compound, symmetry, method, formation energy [eV per atom]
rhombohedral Sc3InS6, R3, r2SCAN, -1.8